Q: What does MACE-MPA-0 (machine-learned potential) give for tetragonal Co3Ru2 (P4/mmm) (remark: without LO-TO splitting)?
A: The highest zone-center phonon is 223 cm⁻¹.

Q: What does PET-OMat-S (machine-learned potential) give for NaBaCdBi (P4/nmm) (remark: without LO-TO splitting)?
A: The highest zone-center phonon is 122 cm⁻¹.

Q: What does PBEsol give for Cs2PtTeO6 (P-3m1) (remark: without LO-TO splitting)?
A: The highest zone-center phonon is 680 cm⁻¹.

Q: What does PET-OMat-S (machine-learned potential) give for orthorhombic W2Ru5Ni (Amm2) (remark: without LO-TO splitting)?
A: The highest zone-center phonon is 257 cm⁻¹.

Task: estimate the HSE06+D3(BJ) result for monoclinic C10H4Br4N2 (Cc) (remark: doubtful: the cell isn't fully relaxed; without LO-TO splitting).
Answer: highest zone-center phonon 3237 cm⁻¹

Task: estimate the rVV10 result for monoclinic C2H12F6N2Si (methylammonium hexafluorosilicate) (C2/c) (remark: without LO-TO splitting).
Answer: highest zone-center phonon 3280 cm⁻¹

Q: What does PET-OMat-S (machine-learned potential) give for orthorhombic SrPdCoAl5 (Imm2) (remark: without LO-TO splitting)?
A: The highest zone-center phonon is 424 cm⁻¹.

Task: estimate the PET-OMat-S (machine-learned potential) result for monoclinic ScZrCoSi2 (C2/m) (remark: without LO-TO splitting).
Answer: highest zone-center phonon 404 cm⁻¹